Simulation summary

At the MACE-MPA-0 (machine-learned potential) level, Ga4NAs2Sb (I-42m) shows an arithmetic mean of the Voigt and Reuss shear moduli of 30.59 GPa, a Young's modulus E in the Hill approximation of 78.50 GPa, an elastic stiffness constant C11 of 94.02 GPa, an elastic stiffness constant C12 of 46.98 GPa, an elastic stiffness constant C13 of 45.45 GPa and an elastic stiffness constant C33 of 80.69 GPa.

At the SevenNet-l3i5 (machine-learned potential) level, PbKCsF6 (P312) shows an arithmetic mean of the Voigt and Reuss shear moduli of 6.15 GPa, a Young's modulus E in the Hill approximation of 16.19 GPa, an elastic stiffness constant C11 of 28.32 GPa, an elastic stiffness constant C12 of 18.09 GPa, an elastic stiffness constant C13 of 9.50 GPa and an elastic stiffness constant C33 of 14.32 GPa.

At the SevenNet-l3i5 (machine-learned potential) level, AlNb5 (Cmmm) shows an arithmetic mean of the Voigt and Reuss shear moduli of 20.61 GPa, a Young's modulus E in the Hill approximation of 59.37 GPa, a νH of 0.440, a polycrystalline longitudinal sound velocity of 5.058 km s⁻¹, a vt (polycrystal) of 1.650 km s⁻¹ and a ΘD (elastic) of 213.5 K.

At the SevenNet-l3i5 (machine-learned potential) level, CsClF6 (R-3) shows an arithmetic mean of the Voigt and Reuss shear moduli of 5.02 GPa, a Young's modulus E in the Hill approximation of 13.21 GPa, an elastic stiffness constant C11 of 14.73 GPa, an elastic stiffness constant C12 of 6.96 GPa, an elastic stiffness constant C13 of 9.22 GPa and an elastic stiffness constant C33 of 36.73 GPa.